α-Al2O3 (R-3c), Hf on Al's site next to Si on Al's site, charge +1, spin 1/2, about C3 symmetry, nucleus: Al with 6 O at 1.81 to 2.01 Å, 3.8 Å from the atom with the most spin, mean of 3 alike
functional: r²SCAN on HSE06 geometries
remark: this charge is never the stable one
site spin magnetisation (Voronoi-cell integration): 0.003 electrons

zinc-blende Si0.5Ge0.5, nickel at the silicon position (Ni_Si), an ordered alloy, charge -2, spin 1, about C3v symmetry, nucleus: Ge with 4 Si at 2.40 to 2.41 Å, 6.05 Å from the atom with the most spin, mean of 6 alike
functional: PBEsol on HSE06 geometries
remark: not a gapped ground state in this method
site spin magnetisation (Voronoi-cell integration): 0.025 electrons

bixbyite Y2O3, nitrogen–hydrogen defect pair (N_O–H_i), charge +1, spin 1/2, about C1 symmetry, nucleus: Y with 5 O at 2.19 to 2.29 Å, 1 H at 2.43 Å and 1 N at 2.44 Å, 2.44 Å from the atom with the most spin
functional: PBEsol on HSE06 geometries
remark: this charge is never the stable one
site spin magnetisation (Voronoi-cell integration): 0.023 electrons

4H-SiC, magnesium–carbon defect pair (Mg_Si–C_i), 4H polytype, charge -1, spin 1/2, on the quasi-cubic site of Si, about Cs symmetry, nucleus: C with 4 Si at 1.86 to 1.90 Å, 3.03 Å from the atom with the most spin, mean of 2 alike
functional: r²SCAN on HSE06 geometries
site spin magnetisation (Voronoi-cell integration): 0.018 electrons

diamond cubic Si (Fd-3m, no. 227), platinum–sulfur defect pair (Pt_Si–S_Si), charge 0, spin 1, about C3v symmetry, nucleus: Si with 1 Pt at 2.32 Å and 3 Si at 2.34 to 2.36 Å, 2.32 Å from the atom with the most spin, mean of 3 alike
functional: DD-PBE0 on HSE06 geometries
remark: the ground state is unsure; sensitive to the k-mesh
site spin magnetisation (Voronoi-cell integration): 0.188 electrons

zinc-blende GaAs (F-43m, no. 216), beryllium–vacancy defect pair (Be_Ga–V_As), charge +1, spin 1/2, about Cs symmetry, nucleus: Ga with 4 As at 2.45 to 2.47 Å, 4.04 Å from the atom with the most spin
functional: PBEsol on HSE06 geometries
remark: this charge is never the stable one
site spin magnetisation (Voronoi-cell integration): 0.017 electrons

tetragonal HfSiO4 (I4_1/amd, no. 141), nickel at the hafnium position (Ni_Hf), charge 0, spin 1, about C1 symmetry, nucleus: Si with 4 O at 1.61 to 1.64 Å, 3.58 Å from the atom with the most spin
functional: r²SCAN on HSE06 geometries
site spin magnetisation (Voronoi-cell integration): 0.004 electrons

3C-GaP, oxygen–vacancy defect pair (O_P–V_Ga), charge -1, spin 1/2, about C1 symmetry, nucleus: P with 4 Ga at 2.36 to 2.41 Å, 3.97 Å from the atom with the most spin
functional: r²SCAN on HSE06 geometries
site spin magnetisation (Voronoi-cell integration): 0.041 electrons

β-Si3N4 (P6_3/m, no. 176), silicon–titanium defect pair (Si_N–Ti_Si), charge +3, spin 1, on the N site with 3 Si at a mean 1.74 Å, about Cs symmetry, nucleus: Si with 4 N at 1.70 to 1.76 Å, 2.8 Å from the atom with the most spin
functional: PBEsol on HSE06 geometries
site spin magnetisation (Voronoi-cell integration): 0.012 electrons

orthorhombic HfO2 (Pca2_1, no. 29), carbon–titanium defect pair (C_O–Ti_Hf), charge +1, spin 1/2, on the O site with 3 Hf at a mean 2.10 Å, about C1 symmetry, nucleus: Ti with 6 O at 1.92 to 2.20 Å and 1 C at 1.94 Å, part of the defect, 1.94 Å from the atom with the most spin
functional: HSE06
remark: this charge is never the stable one; the electron may be partly the host's own
site spin magnetisation (Voronoi-cell integration): 0.116 electrons
Ns↑ − Ns↓ in the atom's PAW sphere: 0.001 electrons
p-orbital spin population in the atom's PAW sphere: 0.006 electrons
atomic d spin population ρd (PAW sphere): 0.105 electrons

quartz (SiO2) (P3_221, no. 154), bismuth at the silicon position (Bi_Si), charge 0, spin 1/2, about C1 symmetry, nucleus: Si with 4 O at 1.59 to 1.63 Å, 1.62 Å from the atom with the most spin
functional: HSE06
site spin magnetisation (Voronoi-cell integration): 0.001 electrons
Ns↑ − Ns↓ in the atom's PAW sphere: -0.001 electrons
p-orbital spin population in the atom's PAW sphere: -0.001 electrons
atomic d spin population ρd (PAW sphere): 0.002 electrons

diamond-cubic Ge (Fd-3m), Sb on Ge's site next to a vacancy of Ge, at the measured lattice, charge -1, spin 1, about C3v symmetry, nucleus: Ge with 4 Ge at 2.45 to 2.50 Å, 2.5 Å from the atom with the most spin, mean of 6 alike
functional: PBEsol on HSE06 geometries
remark: the ground state is unsure; probably depends on the cell's size
site spin magnetisation (Voronoi-cell integration): 0.046 electrons

zinc-blende InP (F-43m), vacancy of In next to interstitial H, charge -1, spin 1/2, about Cs symmetry, nucleus: P with 4 In at 2.56 to 2.57 Å, 4.05 Å from the atom with the most spin
functional: r²SCAN on HSE06 geometries
site spin magnetisation (Voronoi-cell integration): 0.042 electrons

monoclinic ZrO2, ruthenium at the zirconium position (Ru_Zr), charge 0, spin 1, about C1 symmetry, nucleus: Zr with 7 O at 2.05 to 2.26 Å, 3.17 Å from the atom with the most spin
functional: r²SCAN on HSE06 geometries
site spin magnetisation (Voronoi-cell integration): 0.003 electrons

sinoite (Si2N2O), carbon–phosphorus defect pair (C_N–P_Si), charge +1, spin 1/2, about C1 symmetry, nucleus: Si with 1 O at 1.62 Å, 2 N at 1.71 to 1.72 Å and 1 C at 1.83 Å, 1.83 Å from the atom with the most spin, mean of 2 alike
functional: PBEsol on HSE06 geometries
site spin magnetisation (Voronoi-cell integration): 0.008 electrons

rutile SnO2 (P42/mnm), Zn on Sn's site, charge 0, spin 1, about C2v symmetry, nucleus: Sn with 6 O at 2.01 to 2.14 Å, 2.14 Å from the atom with the most spin, mean of 2 alike
functional: HSE06
remark: a lower, rearranged state exists
site spin magnetisation (Voronoi-cell integration): -0.006 electrons
Ns↑ − Ns↓ in the atom's PAW sphere: -0.004 electrons
p-orbital spin population in the atom's PAW sphere: -0.007 electrons
atomic d spin population ρd (PAW sphere): -0.002 electrons
f-projected spin magnetization within the atom's PAW sphere: 0.001 electrons

wurtzite AlN (P6_3mc, no. 186), sulfur–silicon defect pair (S_N–Si_Al), charge +1, spin 1/2, about Cs symmetry, nucleus: Al with 4 N at 1.89 to 1.93 Å, 3.28 Å from the atom with the most spin
functional: r²SCAN on HSE06 geometries
site spin magnetisation (Voronoi-cell integration): 0.017 electrons

ordered Hf0.5Zr0.5O2 (Pc, no. 7), gallium–lanthanum defect pair (Ga_Hf–La_Zr), polar orthorhombic phase, Hf and Zr in alternate (001) planes, charge -1, spin 1/2, about C1 symmetry, nucleus: Hf with 7 O at 2.02 to 2.31 Å, 2.12 Å from the atom with the most spin
functional: PBEsol on HSE06 geometries
remark: this charge is never the stable one
site spin magnetisation (Voronoi-cell integration): -0.001 electrons

C (Fd-3m), Mg on C's site next to a vacancy of C, charge -1, spin 3/2, about C2h symmetry, nucleus: C with 4 C at 1.54 to 1.55 Å, 2.42 Å from the atom with the most spin, mean of 4 alike
functional: r²SCAN on HSE06 geometries
remark: the ground state is unsure
site spin magnetisation (Voronoi-cell integration): 0.032 electrons

wurtzite GaN (P6_3mc, no. 186), tin–fluorine defect pair (Sn_Ga–F_i), charge +1, spin 1/2, about C1 symmetry, nucleus: Sn with 4 N at 2.05 to 2.07 Å and 1 F at 2.23 Å, part of the defect, 4.08 Å from the atom with the most spin
functional: r²SCAN on HSE06 geometries
site spin magnetisation (Voronoi-cell integration): 0.000 electrons

Ga1 In1 O4 Zn1 (P2/m), Tc replacing Ga, Ga and Zn ordered in rows, charge +1, spin 3/2, about Cs symmetry, nucleus: In with 6 O at 2.13 to 2.23 Å, 3.66 Å from the atom with the most spin, mean of 2 alike
functional: DD-PBE0 on HSE06 geometries
site spin magnetisation (Voronoi-cell integration): 0.004 electrons

rutile TiO2 (P42/mnm), Ga on Ti's site next to a vacancy of O, charge 0, spin 1/2, about C1 symmetry, nucleus: O with 3 Ti at 1.86 to 2.01 Å, 2.01 Å from the atom with the most spin
functional: r²SCAN on HSE06 geometries
remark: the defect's images may have set the spin's place
site spin magnetisation (Voronoi-cell integration): 0.011 electrons

hexagonal La2O3, strontium–hydrogen defect pair (Sr_La–H_i), charge -1, spin 1/2, about Cs symmetry, nucleus: La with 7 O at 2.32 to 2.81 Å, 4.76 Å from the atom with the most spin
functional: HSE06
remark: this charge is never the stable one
site spin magnetisation (Voronoi-cell integration): 0.004 electrons
p-orbital spin population in the atom's PAW sphere: 0.001 electrons
atomic d spin population ρd (PAW sphere): 0.001 electrons
f-projected spin magnetization within the atom's PAW sphere: 0.001 electrons